1. Bi2InSbSe6, sheet: r2SCAN+D3(BJ) electron band mass 0.19 m_0